Calculated properties

Se-doped a-Ti0.50Si0.50/Si contact (sample 27, dopant on Si site 10 in the film, coordination 7 Ti + 1 Si)
functional: PET-MAD (a learned potential, unrelaxed)
dopant segregation energy referenced to the bulk: -1.60 eV